First-principles data

DFT (PBE) gives ordered Cd0.5Zn0.5Ga2O4 (space group F-43m, #216) (+2.4% uniaxial strain along [110]) a calculated Eg^dir of 1.967 eV.
PET-OMat-S (machine-learned potential) predicts that CaHfCo5Ni5 (space group Cmm2, #35) (-3.6% uniaxial strain along [010], other dimensions held) has an energy difference ΔE with respect to the unstrained lattice of 12.96 meV atom⁻¹ and a uniaxial stress σ (positive in tension) of -9.199 GPa.
revPBE gives ordered Hf0.75Ti0.25N (space group Pm-3m, #221) a νH of 0.243, a longitudinal wave velocity of the polycrystalline aggregate of 6.380 km s⁻¹, a polycrystalline shear wave velocity of 3.716 km s⁻¹ and a Debye temperature from elastic constants of 545.6 K.
DFT (PBE) predicts that α-Si3N4 (space group P31c) (+2.4% biaxial strain in the (0001) plane, other dimensions held) has a mean NN distance of 1.763 angstrom, a shortest bond length from Si to its first coordination sphere of 1.755 angstrom and a d_max from Si to its first coordination shell of 1.785 angstrom.
DFT (LDA) gives ordered W0.5Mo0.5S1.5Se0.5 (space group Cm, #8) (+3% biaxial strain in the (100) plane, other dimensions held) (remark: doubtful: the gap is so narrow that the bands may be inverted) a directionally averaged hole effective mass (harmonic mean) of 0.633 m₀.
DFT (PBE) predicts that YSc3AlInP6 (space group Pmm2, #25) has an average DOS within approximately ±0.4 eV of the Fermi level of 0.171 states/eV per atom.
DFT (LDA) gives ordered FeS0.5Se0.5 (space group P4/nmm, #129) (remark: doubtful) an average DOS within approximately ±0.2 eV of the Fermi level of 0.637 states/eV per atom.
PW91 predicts that MnAs2FeO6 (space group R3m, #160) (remark: doubtful: it includes the strain energy of another functional's geometry) has a ΔHf of -1.3 eV atom⁻¹.
DFT (r2SCAN) predicts that a 2D sheet of vanadyl molybdate (+1% uniaxial strain in its plane, at right angles to a shortest lattice vector) has an E_vac − E_CBM of 5.5 eV.
DFT (PBEsol) predicts that ordered CuGa0.5In0.5O2 (space group P-3m1, #164) (remark: doubtful) has a directionally averaged hole effective mass (harmonic mean) of 2.928 m₀.
DFT (LDA) gives HfSiC2 (space group Pm, #6) a ΔHf of -0.2 eV atom⁻¹.
rigid-ion Morse (force field) gives cubic strontium titanate (space group Pm-3m, #221) a relative energy vs. the Amm2 polymorph of 0.00 meV atom⁻¹.
SCAN gives Sr2CuBiO6 (space group Fm-3m) (remark: doubtful: it includes the strain energy of another functional's geometry) a ΔHf of -1.8 eV atom⁻¹.
DFT (PBE) gives NiMn2SnO6 (space group R3, #146) (+3% biaxial strain in the (0001) plane) a strain component in the direction normal to (0001) of -2.981 %.
DFT (PBE) gives ordered Mg0.75Zn0.25O (space group Pm-3m, #221) (-1% biaxial strain in the (001) plane) a density ρ of 4.358 g/cm^3, a mean NN distance of 2.115 angstrom, a shortest bond length from O to its first coordination sphere of 2.115 angstrom, a d_max from O to its first coordination shell of 2.154 angstrom and a strain component in the direction normal to (001) of 0.825 %.
MACE-MPA-0 (machine-learned potential) gives MnPtNi (space group P3m1) (remark: not the ground state) a frequency of the lowest Γ-point optical mode (negative values denote imaginary frequencies) of 79.75 cm^-1.